First-principles data

When CoP4O12 (#4) is calculated with r2SCAN+U, the Co 3d orbital occupancy per atom is 6.7, the occupied Co 3d band center relative to the valence band maximum is -4.69 eV, the P 3p orbital occupancy per atom is 1.1, the occupied P 3p band center relative to the valence band maximum is -5.85 eV, the O 2p orbital occupancy per atom is 5.0 and the occupied O 2p band center relative to the valence band maximum is -3.04 eV. We ran r2SCAN meta-GGA on Mn2CrSi (Fm-3m) and found that its Mn 3d orbital occupancy per atom is 5.7, its occupied Mn 3d band center relative to the Fermi level is -3.36 eV, its Cr 3d orbital occupancy per atom is 5.1, its occupied Cr 3d band center relative to the Fermi level is -2.71 eV, its Si 3p orbital occupancy per atom is 3.5 and its occupied Si 3p band center relative to the Fermi level is -4.33 eV. We ran r2SCAN+rVV10 on Ta2NbTe6 (#12) and found that its Ta 5d orbital occupancy per atom is 4.1, its occupied Ta 5d band center relative to the Fermi level is -2.55 eV, its Nb 4d orbital occupancy per atom is 4.4, its occupied Nb 4d band center relative to the Fermi level is -2.21 eV, its Te 5s orbital occupancy per atom is 1.8 and its occupied Te 5s band center relative to the Fermi level is -11.33 eV. When Fr2CaCl4 (#139) is calculated with r2SCAN+rVV10, the Cl 3p orbital occupancy per atom is 5.8 and the occupied Cl 3p band center relative to the valence band maximum is -0.76 eV. We ran r2SCAN meta-GGA on Li6PS5At (#9) and found that its P 3p orbital occupancy per atom is 2.8, its S 3p orbital occupancy per atom is 5.0, its occupied S 3p band center relative to the valence band maximum is -1.60 eV, its At 6p orbital occupancy per atom is 5.6 and its occupied At 6p band center relative to the valence band maximum is -0.79 eV. When Y2Co3Ge4 (Cmce) is calculated with r2SCAN meta-GGA, the Y 4d orbital occupancy per atom is 2.3, the occupied Y 4d band center relative to the Fermi level is -2.91 eV, the Co 3d orbital occupancy per atom is 7.9, the occupied Co 3d band center relative to the Fermi level is -1.86 eV, the Ge 4s orbital occupancy per atom is 1.4 and the occupied Ge 4s band center relative to the Fermi level is -8.97 eV. We ran r2SCAN+rVV10 on C10H8N2 (#14) and found that its C 2p orbital occupancy per atom is 2.7, its occupied C 2p band center relative to the valence band maximum is -4.17 eV, its H 1s orbital occupancy per atom is 0.7, its occupied H 1s band center relative to the valence band maximum is -4.97 eV, its N 2p orbital occupancy per atom is 3.0 and its occupied N 2p band center relative to the valence band maximum is -4.26 eV. We ran r2SCAN meta-GGA on CrCoNi6 (#38) and found that its Cr 3d orbital occupancy per atom is 5.1, its occupied Cr 3d band center relative to the Fermi level is -2.74 eV, its Co 3d orbital occupancy per atom is 7.7, its occupied Co 3d band center relative to the Fermi level is -2.94 eV, its Ni 3d orbital occupancy per atom is 8.8 and its occupied Ni 3d band center relative to the Fermi level is -2.31 eV. When YMoN2 (#62) is calculated with r2SCAN meta-GGA, the Y 4d orbital occupancy per atom is 1.5, the occupied Y 4d band center relative to the Fermi level is -3.52 eV, the Mo 4d orbital occupancy per atom is 4.5, the occupied Mo 4d band center relative to the Fermi level is -3.41 eV, the N 2p orbital occupancy per atom is 4.1 and the occupied N 2p band center relative to the Fermi level is -3.88 eV. We ran r2SCAN+rVV10 on BaBiAs2 (C2/m) and found that its Ba 5p orbital occupancy per atom is 6.0, its occupied Ba 5p band center relative to the Fermi level is -14.02 eV, its Bi 6s orbital occupancy per atom is 1.8, its occupied Bi 6s band center relative to the Fermi level is -11.36 eV, its Bi 6p orbital occupancy per atom is 3.1 and its occupied Bi 6p band center relative to the Fermi level is -3.43 eV. When C22H24N4O4Zn (#2) is calculated with r2SCAN+rVV10, the C 2p orbital occupancy per atom is 2.7, the occupied C 2p band center relative to the valence band maximum is -5.26 eV, the O 2p orbital occupancy per atom is 4.7 and the occupied O 2p band center relative to the valence band maximum is -3.59 eV. We ran r2SCAN+rVV10 on CsRbSiTeSeS (C2/m) and found that its Cs 5p orbital occupancy per atom is 6.0, its occupied Cs 5p band center relative to the valence band maximum is -8.16 eV, its Rb 4p orbital occupancy per atom is 6.0, its occupied Rb 4p band center relative to the valence band maximum is -10.74 eV, its Si 3p orbital occupancy per atom is 2.3 and its Te 5s orbital occupancy per atom is 1.8. We ran r2SCAN+rVV10 on ScSnTe (#129) and found that its Sc 3d orbital occupancy per atom is 1.8, its occupied Sc 3d band center relative to the Fermi level is -1.94 eV, its Sn 5s orbital occupancy per atom is 1.4, its occupied Sn 5s band center relative to the Fermi level is -7.30 eV, its Sn 5p orbital occupancy per atom is 2.8 and its Te 5s orbital occupancy per atom is 1.8. We ran r2SCAN+rVV10 on C13H9ClN2O4 (#2) and found that its N 2p orbital occupancy per atom is 3.5, its occupied N 2p band center relative to the valence band maximum is -6.73 eV, its Cl 3p orbital occupancy per atom is 5.0 and its occupied Cl 3p band center relative to the valence band maximum is -3.24 eV. When Ta6CN2 (#162) is calculated with r2SCAN meta-GGA, the Ta 5d orbital occupancy per atom is 3.7, the occupied Ta 5d band center relative to the Fermi level is -3.07 eV, the C 2p orbital occupancy per atom is 3.3, the occupied C 2p band center relative to the Fermi level is -4.92 eV, the N 2p orbital occupancy per atom is 4.1 and the occupied N 2p band center relative to the Fermi level is -6.72 eV. When Bi3WO7 (C2) is calculated with r2SCAN+U, the O 2p orbital occupancy per atom is 5.0 and the occupied O 2p band center relative to the valence band maximum is -4.20 eV.